{"formula": "Pt3S2Se4", "sg": "Cm", "xc": "DFT-LDA", "minimum first-shell distance around S [Å]": 2.393, "largest S–ligand distance in the first coordination shell [Å]": 2.408}